Q: What does transition-state theory on r2SCAN+rVV10 give for the reaction MoCl5 → MoCl4* + Cl* (dissociative adsorption) on clean Cu(111) (0.88 nm² surface cell) (remark: this method missed its lab check on barriers)?
A: The log10 of the rate constant of crossing the barrier in s⁻¹ (from the adsorbed state, 100 °C) is 9.2, the log10 of the rate constant of crossing the barrier in s⁻¹ (from the adsorbed state, 200 °C) is 9.9, the log10 of the rate constant of crossing the barrier in s⁻¹ (from the adsorbed state, 300 °C) is 10.4 and the log10 of the rate constant of crossing the barrier in s⁻¹ (from the adsorbed state, 400 °C) is 10.7.

Task: estimate the r²SCAN result for the recoil ejection of C from the surface of bare 4H-SiC(11-20) (kick along the outward normal to the C atom, which has 3 C-Si bonds to the surface and is outermost, 1.07 nm² cell at 0 K).
Answer: mean length of its C-Si bonds to the surface (before the kick) 1.80 Å

Q: What does PBEsol give for lanthanum-doped Al0.67Sc0.33N, hexagonal BN-like polymorph with planarity enforced, 8.33% cation-site doping (epitaxial constraint: wurtzite-phase (0001), biaxial strain -1%, single quasirandom configuration, Al28Sc16La4N48) (remark: not checked against measurements)?
A: The energy relative to the wurtzite film is 317.8 meV per formula unit.

Task: estimate the rev-vdW-DF2 result for the CH3O_ads → CH3_ads + O_ads step on the Ru/Si-terminated surface of CsCl-type RuSi(110) (remark: the program warned about an electronic state).
Answer: C-O distance in the transition state (breaking bond) 2.23 Å, magnitude of the transition state's imaginary frequency (rigid slab) 349 cm-1, net Bader charge on the adsorbate in the transition state -1.11 e and zero-point correction to the forward barrier -0.12 eV

Q: What does optB88-vdW//rev-vdW-DF2 give for the reaction [CH3][N]1[Si]2[N]([CH3])[C]12[CH3]* → cyclo[C(CH3)N(CH3)SiN(CH3)]* on Ru(10-11) (remark: the same calculation in rev-vdW-DF2 missed its lab check; a bond is so stretched that an adsorbate may be little more than its pieces; the barrier may be far too high, as the path may not begin at the reactant's lowest pose; further bonds break past the saddle)?
A: The activation barrier from the adsorbed reactant is 0.58 eV.

Q: What does HSE06-D3(BJ)//r2SCAN+rVV10 give for SiCl4 adsorbed on amorphous Si3N4 with 4.3 NH2 and 4.3 NH per nm² (1.16 nm² cell) (remark: not checked against measurements; includes a surface proton's move; one patch of a glass that a learned potential made; the slab has a lower form)?
A: The molecular adsorption energy (negative if bound) is -1.34 eV.

Task: estimate the r2SCAN on r2SCAN+rVV10 geometries result for a surface O atom (bonded to Ga, and to C of the adsorbate; 0.3 Å below the adsorbate-free surface's top heavy atom) beside reacted CF2 (split into CF (on Ga and O) and F (on Ga and Zn)) on pristine am-InGaZnO4 surface (coverage 0.86 × 10¹⁴ cm⁻²) (remark: one small patch, and a learned potential made the glass; other products may be lower).
Answer: Bader charge of O (ground state) -1.18 e

Task: estimate the rev-vdW-DF2//r2SCAN+rVV10 result for bis(ethylcyclopentadienyl)ruthenium adsorbed on a full inhibitor layer of (dimethylamino)trimethylsilane (bound by SiMe3(NMe2) + H* → SiC3H9* + C2H7N; 3.9 per nm²), less one molecule per cell, on amorphous Ta2O5 with 4.7 OH per nm² (1.27 nm² cell) (remark: not checked against measurements; crowded by its periodic images; one patch of a glass that a learned potential made; the slab has a lower form).
Answer: molecular adsorption energy (negative if bound) -0.70 eV

Q: What does LAK give for In4Rh2Zr5 (space group Pbam) (r²SCAN meta-GGA geometry, axes labelled b, a, c from longest to shortest)?
A: The mean Fermi velocity is 4.96 ×10⁵ m/s.

Task: estimate the scalar-relativistic r2SCAN result for the Sc–Nb pair (neutral atoms, isolated) (lowest unrestricted SCF solution located).
Answer: expectation value of S² (0.6 Å apart) 0.00, expectation value of S² (0.7 Å apart) 0.00, expectation value of S² (0.8 Å apart) 0.00, expectation value of S² (0.9 Å apart) 0.00, expectation value of S² (1 Å apart) 2.01 and expectation value of S² (1.1 Å apart) 2.00

Task: estimate the transition-state theory on HSE06//r2SCAN+rVV10 with r2SCAN+rVV10's prefactor result for a single adatom of Bi on a one-layer-thick MoS2 sheet (remark: the same calculation in r2SCAN+rVV10 missed its lab check on barriers; only a scale, as the barrier is under 3 kT).
Answer: rate per path of hopping in the easiest direction (25 °C) 4.2e+11 s⁻¹, rate per path of hopping in the easiest direction (100 °C) 4.4e+11 s⁻¹, rate per path of hopping in the easiest direction (250 °C) 4.6e+11 s⁻¹ and rate per path of hopping in the easiest direction (400 °C) 4.7e+11 s⁻¹

Task: estimate the LC-ωPBE-D3(BJ)/SMD//B3LYP-D4 result for the aqueous cleavage of the Sb-O bond of Sb(OH)2-OSb(OH)2 (a cluster model of the native oxide of a III-V compound of Sb) by H3PO4 (3 further explicit waters, etchant at 1 mol/L, associative path) (remark: this method missed its lab check; no saddle was found, so a constrained structure stands in for it).
Answer: Gibbs energy of the second transition state relative to the separated reactants (Sb-O breaks, 25 °C) 10.8 kJ/mol